Computed values

Ag2CaZn3 in #191, (30-31) surface plane / r2SCAN meta-GGA / work function 3.6 eV
Ba4SbSn in #141, (213) surface plane / r2SCAN meta-GGA / work function 2.2 eV
MgTi4N5 in I4/m, (310) surface / r2SCAN meta-GGA / work function 2.7 eV
Y2CdPb3 in Cmmm, (010) surface / r2SCAN meta-GGA / work function 3.5 eV
Ag3Ga8Tb3 in #71, (123) surface plane / r2SCAN meta-GGA / work function 4.2 eV
ordered Ag2Te0.5Se2.5 in #87, (310) surface plane / r²SCAN+rVV10 / work function 5.2 eV
AlGaMg in #62, (100) surface plane / r2SCAN meta-GGA / work function 3.5 eV
ScSn4Tc in #140, (001) surface plane / r2SCAN meta-GGA / work function 3.1 eV
Nb5Ga in Cmmm, (131) surface / r2SCAN meta-GGA / work function 4.5 eV
GaPd3Sc2 in #164, (10-12) surface plane / r2SCAN meta-GGA / work function 3.9 eV
InTh2 in #140, (201) surface plane / r2SCAN meta-GGA / work function 3.4 eV
B2CoFe2 in #65, (111) surface plane / r2SCAN meta-GGA / work function 5.0 eV
CoNiSi in Pnma, (100) surface / r2SCAN meta-GGA / work function 4.4 eV
Co2Fe8Ga in #12, (51-1) surface plane / r2SCAN meta-GGA / work function 4.8 eV
Y2Au2In in P4/mbm, (111) surface / r2SCAN meta-GGA / work function 3.5 eV
GaNb2Ni3 in #194, (10-10) surface plane / r2SCAN meta-GGA / work function 4.7 eV
Ni4Sn in Imma, (105) surface / r2SCAN meta-GGA / work function 4.7 eV
Sc4AsS4 in I4/m, (130) surface / r2SCAN meta-GGA / work function 3.7 eV
Sc5GeS5 in C2/m, (010) surface / r²SCAN+rVV10 / work function 3.8 eV
AlHf2Tc in #225, (331) surface plane / r2SCAN meta-GGA / work function 4.1 eV
NiAs-type VP in P63/mmc, (10-11) surface / r2SCAN meta-GGA / work function 4.1 eV
ReRu3 in #194, (0001) surface plane / r2SCAN meta-GGA / work function 4.9 eV
HfSb2 in #129, (101) surface plane / r²SCAN+rVV10 / work function 4.8 eV
A15 AuZr3, (221) surface plane / r2SCAN meta-GGA / work function 3.5 eV
HfTa2 in #194, (21-30) surface plane / r2SCAN meta-GGA / work function 3.7 eV
NbTi2Zn in #139, (100) surface plane / r²SCAN+rVV10 / work function 4.1 eV
Pt3Se4 in #12, (001) surface plane / r²SCAN+D4 / work function 5.3 eV
CoFeHo in #74, (110) surface plane / r2SCAN meta-GGA / work function 3.3 eV
B2DyFe5 in #71, (121) surface plane / r2SCAN meta-GGA / work function 4.1 eV
Ca3OZn in #221, (110) surface plane / r2SCAN meta-GGA / work function 2.7 eV
Dy2O2Pb in #139, (105) surface plane / r2SCAN meta-GGA / work function 3.5 eV
Zr4Cu2In5 in I4/mmm, (001) surface / r2SCAN meta-GGA / work function 3.8 eV